Simulation summary

r2SCAN+SOC gives the (110) face of Zr2AuZn (P4/mmm) (4.4 Å thick film) a specific surface energy of 1.60 J m-2. mBEEF gives the (100) surface of Cd5S3SeTe (Imm2) (8.5 Å film) (remark: doubtful: it includes the strain energy of another functional's geometry) a specific surface energy of 0.31 J m-2. r2SCAN+SOC predicts that the (110) face of ScHf4Rh5 (P4/mmm) (9.2 Å thick film) (remark: doubtful: it includes the strain energy of another functional's geometry) has a specific surface energy of 1.57 J m-2. SOGGA gives the (100) face of Ti2IrGe2 (P4/mnc) (9.6 Å thick film) (remark: doubtful: it includes the strain energy of another functional's geometry) a specific surface energy of 1.87 J m-2. WC predicts that the (311) face of IrSn2 (Fm-3m) (3.8 Å thick film) (remark: doubtful: it includes the strain energy of another functional's geometry) has a specific surface energy of 1.23 J m-2. r2SCAN gives the (11-20) surface of Mg7Pd2Ag (P3m1) (9.2 Å film) a specific surface energy of 0.73 J m-2. PBEsol gives the (100) face of CrCo5 (C2/m) (11.0 Å thick film) (remark: doubtful) a specific surface energy of 3.15 J m-2. MS-PBEl gives the (110) surface of Au3Cu (Pmmm) (8.1 Å film) (remark: doubtful: it includes the strain energy of another functional's geometry) a specific surface energy of 1.16 J m-2. HSE06 predicts that the (100) face of PuCu2Si2 (I4/mmm) (5.9 Å thick film) (remark: not the ground state; doubtful: it includes the strain energy of another functional's geometry) has a specific surface energy of 1.72 J m-2. PBEsol predicts that the (010) face of Cr2Ag2SbS6 (C2/m) (5.4 Å thick film) has a specific surface energy of 0.64 J m-2. HSE06 gives the (010) face of NbVC (C2/m) (6.0 Å thick film) (remark: doubtful: it includes the strain energy of another functional's geometry) a specific surface energy of 3.25 J m-2. r2SCAN predicts that the (11-20) face of Mg2InN (P63/mmc) (6.4 Å thick film) (remark: doubtful: the cells may differ in a second way, such as a distortion that only some of them made, so their differences needn't come from the stated change) has a specific surface energy of 1.15 J m-2. optB88-vdW predicts that the (11-20) face of CdSn2As2 (R-3m) (6.1 Å thick film) (remark: doubtful: it includes the strain energy of another functional's geometry) has a specific surface energy of 0.70 J m-2. HSEsol predicts that the (100) face of V4Pd (Fmmm) (9.2 Å thick film) (remark: doubtful: it includes the strain energy of another functional's geometry) has a specific surface energy of 2.73 J m-2. LDA predicts that the (11-20) face of scandium monoselenide (ScSe) (P63/mmc) (7.5 Å thick film) (remark: doubtful: it includes the strain energy of another functional's geometry) has a specific surface energy of 1.14 J m-2. r2SCAN predicts that the (101) surface of LaSc2In3 (P4/mmm) (10.3 Å film) has a specific surface energy of 1.10 J m-2. r2SCAN predicts that the (10-10) surface of WTiC2 (P31m) (5.9 Å film) has a specific surface energy of 2.34 J m-2. r2SCAN gives the (11-20) face of CaPtGa (P-6m2) (10.7 Å thick film) a specific surface energy of 1.12 J m-2. r2SCAN predicts that the (100) face of V2RhGa (I4/mmm) (6.2 Å thick film) has a specific surface energy of 2.39 J m-2. r2SCAN+SOC gives the (010) face of Cu2HgGeS3Se (Cm) (7.8 Å thick film) (remark: doubtful: it includes the strain energy of another functional's geometry) a specific surface energy of 0.47 J m-2. HSE06 gives the (001) surface of Rh5CuAl6 (Immm) (12.8 Å film) (remark: doubtful: it includes the strain energy of another functional's geometry) a specific surface energy of 1.75 J m-2. MS-PBEl gives the (10-10) face of Y3RuGa3Ge2 (P-62m) (6.0 Å thick film) (remark: doubtful: it includes the strain energy of another functional's geometry) a specific surface energy of 1.23 J m-2. PBEsol gives the (10-10) face of Ir5Co (P-62m) (16.1 Å thick film) (remark: not the ground state) a specific surface energy of 3.32 J m-2. PET-OMAD-S (machine-learned potential) predicts that the (110) face of CaYPt2 (Fm-3m) (9.7 Å thick film) has a specific surface energy of 0.92 J m-2.